Simulation summary

rev-vdW-DF2 predicts that solid Fe(C5H4SiMe3)2 (C5H4SiMe3 has SMILES C[Si](C)(C)c1cc[cH-]c1) (molecular crystal, space group P21/c, 2 formula units per primitive cell) has a lowest optical phonon wavenumber at Γ of 29 cm-1.

rev-vdW-DF2 predicts that solid Li2(hmds)2(C4H10O)2 (C4H10O has SMILES CCOCC) (P-4n2 phase, molecular solid, 2 formula units in each primitive cell) has a lowest optical phonon wavenumber at Γ of 30 cm-1.